Calculated properties

LiYRhBi in F-43m; DFT-LDA; E_form: -0.74 eV atom⁻¹
Ag2HgSe4 in I41/a; optB88-vdW (remark: doubtful: it includes the strain energy of another functional's geometry); E_form: 0.02 eV atom⁻¹
cadmium germanium nitride (CdGeN2) in I-42d; WC (remark: doubtful: it includes the strain energy of another functional's geometry); E_form: -0.04 eV atom⁻¹
BaGeSb in P-6m2; HSE; E_form: -0.61 eV atom⁻¹
Ba2Al3Ge in P-6m2; r²SCAN; E_form: -0.41 eV atom⁻¹
Cs5F4I in C2/m; PET-MAD-S 1.6 (machine-learned potential); E_form: -2.64 eV atom⁻¹
Zr3S4Se2 in C2/m; r2SCAN+D3(BJ); E_form: -1.78 eV atom⁻¹
ordered In0.5Ga1.5Ge2O7 in R-3m; r²SCAN; E_form: -1.74 eV atom⁻¹
Sr2Li2SSeF2 in P4mm; SevenNet-l3i5 (machine-learned potential); E_form: -2.50 eV atom⁻¹
CdCoCu4O6 in Pmm2; r²SCAN (remark: not the ground state; doubtful); E_form: -0.83 eV atom⁻¹
Ba4Pt in P2/m; GGA-PBEsol; E_form: -0.40 eV atom⁻¹
ordered In0.25Ga0.25Al0.5As0.5Sb0.5 in P2; r²SCAN; E_form: -0.34 eV atom⁻¹